r²SCAN predicts that cubic ordered GaSb<sub>0.125</sub>As<sub>0.875</sub> in F-43m has a one-dimensional rms displacement of Ga atoms at 0 K of 0.043 Å, a one-dimensional rms displacement of Sb atoms at 0 K of 0.037 Å and a one-dimensional rms displacement of As atoms at 0 K of 0.040 Å.